DFT results

r2SCAN+U predicts that Na2Mn2Si2O7 in P21/c, No. 14 has a magnetic moment per atom of 0.0 μ_B/atom.